Computed values

Q: What does HSE06 on r2SCAN geometries give for 90° Shockley partial dislocation with an F interstitial in cubic silicon (Fd-3m) (Burgers vector 1/6⟨112⟩, line along ⟨110⟩, glide plane (111), core structure: glide set, with the single-period reconstruction, one defect per 15.4 Å of line) (remark: the same calculation in r2SCAN missed its lab check; the clean core has a lower form, which was corrected for)?
A: The binding energy to the dislocation (positive = attractive) at a Fermi level 0.1 eV above the VBM is 0.80 eV and the binding energy to the dislocation (positive = attractive) at a Fermi level 0.98 eV above the VBM is 0.96 eV.

Task: estimate the r2SCAN result for Sn on Si's site at the Si core of the Lomer edge dislocation in SiC (F-43m) (Burgers vector 1/2⟨110⟩, line along ⟨110⟩, glide plane (001), core structure: 5/7 ring, one defect per 12.3 Å of line) (remark: this method missed its lab check in Si; the crystal between the cell's cores is strongly sheared).
Answer: defect–dislocation interaction energy at defect charge q = 0, with attraction counted as positive 1.45 eV